DFT results

## Mg2Sr2BaAs4 in C2/m, No. 12
r2SCAN+SOC results
formation enthalpy: -1.17 eV atom⁻¹

## RbAgZrF6 in P312
DFT-LDA results
remark: doubtful: it relaxed to a cell whose proportions differ from the given one's by over 8%
formation enthalpy: -3.30 eV atom⁻¹